Compound, Symmetry, System, Method, Result
YMoN₃ (yttrium molybdenum nitride), Ama2, T = 300 K, r2SCAN, lattice component of thermal conductivity (κ_l) 5.5 W m⁻¹ K⁻¹; lattice contribution to thermal conductivity in the isotopically pure limit 5.5 W m⁻¹ K⁻¹; lattice thermal conductivity at a grain size of 100 nm 3.5 W m⁻¹ K⁻¹; phonon thermal diffusivity D_ph 2.6 mm²/s; volumetric heat capacity at constant volume 2.10 MJ/(m³ K); anharmonic phonon linewidth as a percentage of phonon frequency (weighted by heat capacity) 2.4
MnAl2Se2S2, C2, -, r²SCAN and HSE06, stiffness matrix element C11 80.6 GPa; stiffness matrix element C12 36.9 GPa; stiffness matrix element C13 15.5 GPa; stiffness matrix element C22 61.4 GPa; stiffness matrix element C23 34.5 GPa; stiffness matrix element C33 67.8 GPa
In2CrTeO8, Cmmm, at 300 K, r2SCAN, phononic part of the thermal conductivity for heat flow along the crystallographic a axis 22 W m⁻¹ K⁻¹; lattice thermal conductivity along the b axis 12 W m⁻¹ K⁻¹; κ_L along c 22 W m⁻¹ K⁻¹
CrAlMnO₄ spinel, Imma, -, r²SCAN+U, vib. free energy (50 K) 78 meV per atom; vib. free energy (100 K) 77 meV per atom; vib. free energy (200 K) 72 meV per atom; vib. free energy (298 K) 60 meV per atom; vib. free energy (600 K) -9 meV per atom; vib. free energy (1000 K) -155 meV per atom
Bi2CuFeO6, R3, -, r²SCAN+U and HSE06, stiffness matrix element C15 1.5 GPa
Ga₂Se₂S, Cc, CB electrons, HSE06 + spin-orbit coupling, (PF/τ)_max (300 K) 1.9 ×10¹⁰ W/(m K² s); (PF/τ)_max (600 K) 9.3 ×10¹⁰ W/(m K² s); (PF/τ)_max (900 K) 26 ×10¹⁰ W/(m K² s)
Cu₄Si (copper silicide), I4/m, -, r2SCAN, Eliashberg coupling constant λ 0.27; percentage of the electron-phonon coupling constant λ from the three lowest branches 31 %; superconducting transition temperature 0.00 K; anisotropic T_c 0.00 K; phonon-enhanced Sommerfeld coefficient 3.9 mJ/(K² mol of formula units); sum of the spin-up and spin-down DOS at the Fermi energy 0.26 per eV per atom
Na₂P₂S₆, P2₁/m, -, r2SCAN, mean force-constant self-term for Na 24 N/m; mean force-constant self-term for P 381 N/m; mean force-constant self-term for S 155 N/m